compound  symmetry  functional  calculated band-gap energy [eV]
orthorhombic Hg<sub>3</sub>CdSe<sub>2</sub>Te<sub>2</sub>  Cmm2  DFT-HSE06  0.16